Formula  Space group  System  Functional  Calculated band gap [eV]
KP3  I4/mcm  at the lattice parameters of RbP3  TM  1.23